DFT results

According to PBEsol ΔSCF on r²SCAN+rVV10 geometries, a surface Ta atom (bonded to H and 10 Ta, and to C of the adsorbate; 0.1 Å above the adsorbate-free surface's top heavy atom; one of 2 alike) beside reacted ZnEt2 (split into C2H5Zn (on Ta) and C2H5 (on Ta)) on bare Ta(110) (coverage 0.81 per nm²) (remark: its lab check passed, but had no case like this; other products may be lower) has a Ta 4f7/2 core-level binding energy (CLBE, Fermi-level reference, aligned to one measured peak) of 22.03 eV and a binding energy offset of the tantalum 4f7/2 photoemission peak from the substrate's own peak of 0.46 eV.